Computed values

Within MACE-MPA-0 (machine-learned potential), SrCaMnBiO6 in Cm is found to have a highest zone-centre vibration of the computed cell of 450.5 cm⁻¹ and an energy of mixing from Ca2MnBiO6 and Sr2MnBiO6 in the C2/m structure of 7.797 meV/atom. Within PET-OMat-S+D3(BJ) (machine-learned potential), Hg3Se2Te in Pm is found to have a highest zone-centre vibration of the computed cell of 167.2 cm⁻¹ and an energy of mixing from HgSe and HgTe in the R3m structure of 6.179 meV/atom. Within GGA-PBEsol, Be6NiO8 in Fm-3m is found to have a highest zone-centre vibration of the computed cell of 916.2 cm⁻¹, a Poisson's ratio (Hill average) of 0.242, a longitudinal speed of sound in a polycrystal of 9.975 km/s, a transverse speed of sound in a polycrystal of 5.816 km/s and an elastic Debye temperature of 1023 K.